Simulation summary

When NiCoRu2 in P-6m2 is calculated with SevenNet-0 (machine-learned potential), the lowest ω_opt(Γ) (< 0 if imaginary) is 75.00 cm⁻¹.
We ran MACE-MPA-0 (machine-learned potential) on PdCo5 in P-3m1 and found that its G_VRH is 78.86 GPa, its VRH Young's modulus is 207.5 GPa, its C11 is 313.0 GPa, its C12 is 145.0 GPa, its C13 is 109.3 GPa and its C33 is 336.3 GPa.
When MnCoB8 in P2/m (+3% biaxial strain in the (001) plane) is calculated with GGA-PBE, the average volume per atom is 8 A^3/atom.
We ran LDA on Bi2Mg2Cd in P-3m1 and found that its lowest ω_opt(Γ) (< 0 if imaginary) is 51.08 cm⁻¹.
We ran PW91 on In3TiO6 in R3 and found that its density of states N(E) averaged over approximately EF ± 0.2 eV is 0.352 states/eV per atom, its spin polarization near EF is 20.51 % and its largest atomic spin magnetic moment is 0.145 Bohr magnetons.
When NaInS in Pma2 is calculated with GGA-PBEsol, the density of states N(E) averaged over approximately EF ± 0.4 eV is 0.146 states/eV per atom.
We ran PET-OMat-S (machine-learned potential) on Pd2CoFe2 in I4mm (remark: without LO-TO splitting) and found that its maximum zone-center phonon frequency (no LO-TO splitting) is 240 cm⁻¹.
When SnCsI2Br in Imma (C2/m ordered phase) is calculated with GGA-PBE, the B0 is 16 GPa.
We ran PW91+SOC on a sheet of LaYGeI2 (remark: doubtful: the gap is so narrow that the bands may be inverted) and found that its electron effective mass is 0.25 m₀.
We ran PBE+D3(BJ) on VTiS3Se in P3m1 and found that its average volume per atom is 18 A^3/atom.
When Zr2NbScF6 in Amm2 is calculated with rVV10 (remark: doubtful: the gap is so narrow that the bands may be crossed or inverted), the computed smallest valence-to-conduction band gap at the same k-point is 0.061 eV.
We ran PBE+D3(BJ) on In4PAs2Sb in Amm2 and found that its average volume per atom is 29 A^3/atom.
When HfSi5C6 in P3m1 is calculated with r²SCAN, the average volume per atom is 11 A^3/atom.
When ordered Sn0.0625Ge0.0625Si0.875 in P-42m is calculated with LDA, the heat of formation is 0.0 eV/atom.
We ran revPBE on ZnAl2O4 spinel in Fd-3m (remark: doubtful: it includes the strain energy of another functional's geometry) and found that its heat of formation is -2.5 eV/atom. When ZnAl2O4 (Fd-3m) is measured, the formation enthalpy is -2071.1 kJ/mol (cubic, 298 K).
When B-tantala is calculated with optB88-vdW, the direction-averaged hole mass mh (harmonic mean) is 3.534 m₀.